rhenium (space group P6$_3$/mmc, hexagonal), substitutional Be solute on the Re site at the (0001) deformation fault (I2)
functional: RPBE on r2SCAN geometries
remark: not checked against measurements; the reference site may not be converged
segregation energy (on the site nearest the fault plane, negative if bound): 0.189 eV
segregation energy (on the lowest site near the fault, negative if bound): 0.026 eV

Nb in place of one Co atom 3.0 Å below the Co/Si-terminated CoSi(100) surface
functional: BEEF-vdW on rescaled rev-vdW-DF2 geometries
remark: the same calculation in rev-vdW-DF2 missed its lab check on pure metals
segregation energy (from the like site 4.3 Å deep, negative if this site is favored): -0.47 eV

nickel monoaluminide (space group Pm$\bar{3}$m, cubic), vanadium on an aluminum site at an antiphase domain boundary lying on (112), 1/2[11$\bar{1}$] translation across the fault plane
functional: PBEsol on r2SCAN geometries
remark: not checked against measurements; the guest's magnetic state differs between sites; this method finds another magnetic state
segregation energy (on the site nearest the fault plane, negative if bound): -0.288 eV

one Mo_N substitutional defect at 0.8 Å depth under the ε-TaN(10$\bar{1}$1) surface with N termination, structural relaxation displaces molybdenum from the site
functional: rev-vdW-DF2
remark: this method missed its lab check on pure metals; reference state: metastable, as a structure with a displaced host atom lies over 1 eV lower
segregation energy (from the like site 4.8 Å deep, negative if this site is favored): -6.02 eV

Sc in place of one Ni atom 1.7 Å below the Ni/Si-terminated NiSi(111) surface, axes b < a < c, Sc relaxes off the site
functional: r2SCAN+rVV10 on rescaled rev-vdW-DF2 geometries
remark: the same calculation in rev-vdW-DF2 missed its lab check on pure metals; a host atom moved far off its site; metastable, as a structure with a displaced host atom lies lower; reference state: metastable, as a structure with a displaced host atom lies lower
segregation energy (from the like site 4.0 Å deep, negative if this site is favored): -1.56 eV

Ta (space group Im-3m), Cu on Ta's site at the coherent twin boundary on (112), after sliding sideways from the ideal structure
functional: DFT (r2SCAN)
remark: not checked against measurements; the reference site may not be converged
segregation energy (on the site nearest the fault plane, negative if bound): -0.038 eV
segregation energy (on the lowest site near the fault, negative if bound): -0.050 eV

zirconium nitride (space group Fm$\bar{3}$m, cubic), Al substituting for Zr at the cation-centred (111) coherent twin boundary
functional: PBEsol on r2SCAN geometries
remark: not checked against measurements
segregation energy (on the site nearest the fault plane, negative if bound): 1.313 eV
segregation energy (on the lowest site near the fault, negative if bound): -0.110 eV

H_Ni in δ-Ni$_2$Si(100) (Ni-terminated, 0.7 Å below the surface), b < a < c setting, H off-centre in the vacancy, vacancy formation included
functional: RPBE on rescaled rev-vdW-DF2 geometries
remark: the same calculation in rev-vdW-DF2 missed its lab check on pure metals
segregation energy (from the like site 3.8 Å deep, negative if this site is favored): -1.09 eV

cadmium selenide (space group P6$_3$mc, hexagonal), interstitial lithium atom at an I₂-type stacking fault on (0001), net charge +1 e
functional: r2SCAN (VASP)
remark: not checked against measurements; uncertain by about 0.01 eV from the potential step across the fault
segregation energy (on the lowest site in the fault, negative if bound, from the side of the polar fault on which the guest's energy is lower): -0.163 eV

silicon carbide (space group F$\bar{4}$3m, cubic), interstitial copper at an intrinsic stacking fault on the (111) plane, net charge +1 e
functional: HSE06 on r2SCAN geometries (VASP)
remark: not checked against measurements; uncertain by about 0.01 eV from the potential step across the fault
segregation energy (on the lowest site in the fault, negative if bound, from the side of the polar fault on which the guest's energy is lower): 0.335 eV
segregation energy (on the lowest site near the fault, negative if bound, from the side of the polar fault on which the guest's energy is lower): 0.012 eV

aluminum nitride (space group F$\bar{4}$3m, cubic), interstitial sodium at an intrinsic stacking fault on the (111) plane, net charge +1 e
functional: HSE06 on r2SCAN geometries (VASP)
remark: not checked against measurements; uncertain by about 0.02 eV from the potential step across the fault
segregation energy (on the lowest site in the fault, negative if bound, from the side of the polar fault on which the guest's energy is lower): -1.027 eV